Simulation summary

MgCo3O4 (C2/m), (100) surface, 14.3 Å film by DFT-PBEsol (remark: not the ground state; doubtful) -> γ_surf 1.3 J/m2
orthorhombic NiGe(010) surface, 7.0 Å thick film by DFT-PBE -> γ_surf 1.4 J/m2
orthorhombic VScB2(100) surface (Pmn2_1, No. 31), 9.2 Å thick film by PET-OMAD-S (machine-learned potential) -> γ_surf 2.7 J/m2
MnP-type PtGe(001) surface (Pnma, No. 62), 12.1 Å thick film by MACE-MPA-0 (machine-learned potential) -> γ_surf 1.0 J/m2